HfTe5 (Cmcm, #63) by r²SCAN -> theoretical energy gap between occupied and unoccupied states 0.000 eV
InAlO3 (Pnma), (100) surface, 7.9 Å film by MACE-MPA-0+D3(BJ) (machine-learned potential) -> E_surf 1.78 J/m^2
Ti4SiBi2(101) surface (I4/mcm, #140), slab thickness = 6.6 Å by r²SCAN -> workfunction 3.78 eV
Zr2Ag2InSn3 (Fmmm) by r²SCAN -> N(E) within ~0.4 eV of EF 0.431 states/eV per atom, ΔE_mix vs. P4/mmm ZrAgIn2 and P4/mmm ZrAgSn2 -7.043 meV atom⁻¹
ordered Ga0.125Al0.875Sb (P3m1, #156), In-for-Al substitution (In_Al) (site 3 of 7), site fraction 1/21 by PBEsol -> substitutional energy 0.15 eV
YAg2Al (Fm-3m), (110) surface, 9.5 Å film by PBEsol -> workfunction 3.60 eV
Ag2Ga2STe3 (C2) by PET-OMAD-S (machine-learned potential) -> G_VRH 17.00 GPa, Young's modulus E in the Hill approximation 45.62 GPa, νH 0.342, aggregate compressional wave velocity VP 3.480 km s⁻¹, aggregate shear-wave velocity VS 1.707 km s⁻¹, θD from elastic constants 189.3 K
ZrNb5C5 (P-1, #2) by HSE06 -> N(E) within ~0.4 eV of EF 0.294 states/eV per atom
V2AlC MAX phase (P63/mmc), Y substituting for V, 1 in 16 by HSE06 -> N(E) within ~0.4 eV of EF 0.382 states/eV per atom
CsRbAu2O2 (Immm, #71) by B3LYP -> bulk modulus K 24 GPa
Mg3S2Se(010) surface (Cc, #9), slab thickness = 18.3 Å by HISS -> EA 2.86 eV
V4N2PAs (P-6m2, #187) by optB88-vdW -> N(E) within ~0.2 eV of EF 0.698 states/eV per atom
SnTe2 (R-3m, #166) by SCAN+rVV10 -> formation enthalpy -0.07 eV/atom
Nb5Te4 (I4/m, #87) by r²SCAN -> a-axis length 10.37 angstrom, unit-cell parameter c 3.720 angstrom [measured: a = 10.231, c = 3.719 Å (Ti5Te4 type)]
YAlCO (R-3m, #166), neutral Al monovacancy (V_Al), periodic cell with 32 atoms by r²SCAN+D3(BJ)-ATM -> total magnetic moment per cell 1 μB, largest on-site spin moment 0.234 μB
Cd4HgSeTe4 (Imm2, #44) by r²SCAN+SOC -> electron band mass 0.05 m0
MoCo3Al2 (P4/mmm) by r²SCAN -> volume 11.7 Å3/atom
SrCuGe(110) surface (I4_1md, #109), slab thickness = 7.6 Å by r²SCAN+D3(BJ) -> N(E) within ~0.2 eV of EF 0.627 states/eV per atom
GaB3N3P(11-20) surface (P3m1, #156), slab thickness = 5.8 Å by PBEsol -> EA 3.99 eV
WNi2 (P6/mmm), (10-10) surface, 7.0 Å film by BEEF-vdW -> E_surf 2.66 J/m^2
Au(0001) surface (R-3m, #166), slab thickness = 14.3 Å by r²SCAN -> average nearest-neighbor distance ⟨dNN⟩ 2.890 angstrom, film thickness t from the outermost nuclear positions 12.10 angstrom, shortest interatomic distance d_min 2.890 angstrom
CsCd2BO3Cl2 (R32, #155) by r²SCAN -> stiffness matrix element C44 3.65 GPa, maximum phonon frequency at Γ (simulation cell) 1223 cm⁻¹, νH 0.363, aggregate compressional wave velocity VP 3.262 km s⁻¹, aggregate shear-wave velocity VS 1.514 km s⁻¹, θD from elastic constants 169.0 K
La3RhAg2In3 (P-62m, #189) by PBEsol+DMFT -> largest screened d-shell local moment in the paramagnetic phase 0.073 μB, largest instantaneous d-shell moment m_inst 1.189 μB, QP mass enhancement 1.018
ZnCd3Se4 (P-43m), neutral Cd-on-Zn antisite, 32-atom cell, from the pure elements by vdW-DF-cx (remark: doubtful: it includes the strain energy of another functional's geometry) -> E_form 0.15 eV